Simulation summary

At the r²SCAN+rVV10 level, NiCuIn3 (P3m1) shows a net magnetic moment of 0.0 μB/atom.
According to DFT-r2SCAN, MnScHf2N4 (P4/mmm) has a net magnetic moment of 0.5 μB/atom.
According to DFT-r2SCAN, LiMg4GaF12 (I41md) has a formation energy of -3.6 eV/atom.
According to DFT-r2SCAN, Nb5N6(11-22) (P63/mcm) has a work function of 4.0 eV.
At the DFT-r2SCAN level, BaTi4O9(001) (Pmmn) shows an ionization energy of 7.4 eV.
At the DFT-r2SCAN level, Ca3P2 (C2/m) shows a bulk modulus of 44 GPa.
According to DFT-r2SCAN, Rh2SiAs (Pmn21) has a bulk modulus of 191 GPa.
At the DFT-r2SCAN level, TiB3O6 (Pnma) shows a volume of 12 Å³/atom.
As measured, ZrV2O7 (Pa-3) has an optical gap of 2.05 eV (ceramic, 298 K, UV-vis absorption) and a density of 3.0223 g/cm³ (cubic, ceramic, 300 K, XRD Rietveld refinement). According to DFT-HSE06, ZrV2O7 (Pa-3) has a calculated least direct gap of 4.18 eV, a density of 2.88 g/cm³ and an energy above competing phases of -75 meV/atom.
At the DFT-r2SCAN level, SrNiGa3(101) (I4mm) (spin polarisation off) shows a surface energy of 1.1 J/m2.
According to DFT-r2SCAN, an O interstitial in Hf2Rh2In (P4/mbm) has a binding energy of one added O atom of 3.18 eV, a volume that one added O atom takes up of 7.9 Å³ and a change of the cell's net moment with one O atom added of 0.00 μB.
According to DFT-HSE06, Nd2O2(CN2) (P-3m1) (remark: 4f levels left out) has a calculated least direct gap of 4.98 eV.